Calculated properties

Formula & Symmetry & System & Functional & Remark & Result \\
\hline
tetragonal NbVCu₂Ge₄ & P4mm, tetragonal & - & GGA-PBEsol & - & density of electronic states g(E) within roughly 0.2 eV on either side of the Fermi level 0.307 states/eV per atom; shear modulus (VRH average) 85.82 GPa; Young's modulus E in the Hill approximation 216.9 GPa; single-crystal elastic constant C11 249.2 GPa; single-crystal elastic constant C12 123.7 GPa; single-crystal elastic constant C13 99.84 GPa \\
trigonal BaCd₂O₃ & P3̄m1, trigonal & - & GGA-PBEsol & - & shear modulus (VRH average) 32.73 GPa; Young's modulus E in the Hill approximation 89.55 GPa; single-crystal elastic constant C11 158.1 GPa; single-crystal elastic constant C12 101.8 GPa; single-crystal elastic constant C13 84.29 GPa \\
tetragonal V₂Ir₃Sn & P4/mmm, tetragonal & - & vdW-DF2 & - & lowest q = 0 optical phonon frequency ν_opt (minus sign if imaginary) -36.82 cm⁻¹ \\
wurtzite boron phosphide & - & - & HSE & doubtful: it includes the strain energy of another functional's geometry & total energy per atom referenced to the zinc-blende (B3) structure 12.47 meV/atom \\
monoclinic SrMgO₄ & C2, monoclinic & - & PET-MAD-S 1.6 (machine-learned potential) & - & lowest q = 0 optical phonon frequency ν_opt (minus sign if imaginary) 148.3 cm⁻¹; direction-averaged lattice contribution to the thermal conductivity at 300 K 3.683 W/mK; lattice thermal conductivity (κxx + κyy + κzz)/3 at 300 K with one isotope per element 3.691 W/mK \\
AuAsTe4 & C2/m & - & optB88-vdW & - & density of electronic states g(E) within roughly 0.2 eV on either side of the Fermi level 0.521 states/eV per atom \\
tetragonal phosphonium bromide (PH₄Br) & P4/nmm, tetragonal & +1.5% [100]/[001] shear strain & rVV10 & - & lowest q = 0 optical phonon frequency ν_opt (minus sign if imaginary) 60.22 cm⁻¹ \\
rhombohedral SnHgSe₂ & R3m, rhombohedral & - & TASK & - & directionally averaged hole effective mass (harmonic mean) 2.028 mₑ \\
orthorhombic Hf₂SiGeO₈ & C222, orthorhombic & - & GGA-PBEsol & without LO-TO splitting & highest optical phonon frequency at Γ 867 cm⁻¹ \\
Na2AgCuTe2 & P-6m2 & - & GGA-PBEsol & doubtful: the gap is so narrow that the bands may be inverted & average electron effective mass 0.05 mₑ \\
epsilon-dititanium nitride & P4₂/mnm, tetragonal & -3% (110) biaxial strain & GGA-PBEsol & - & relative change in the (110) interplanar spacing 1.565 % \\
monoclinic Nb₅Ga & P2/m, monoclinic & -0.75% axial strain in the [100] direction & r²SCAN & - & theoretical band gap 0.00 eV \\